Calculated properties

According to r²SCAN+rVV10, a substrate-free HfO$_{2}$ film 2 cation layers thick, cut parallel to the (001) plane of the tetragonal P42/nmc crystal (indexed with a = 3.6 Å, b = 3.6 Å, c = 5.2 Å, coverage of 2 H$_{2}$O per 25 Å² on each surface) (remark: not checked against measurements; it may have no barrier to the lower form; sensitive to the arrangement of H; only metastable) has a mean bond length of O bound to 4 cations (at the face with the higher vacuum level) of 2.20 Å, a mean Bader charge of O bound to 4 cations (at the face with the higher vacuum level) of -1.32 e, a mean bond length of OH bound to 2 cations (at the face with the higher vacuum level) of 2.19 Å and a mean Bader charge of OH bound to 2 cations (at the face with the higher vacuum level) of -0.68 e.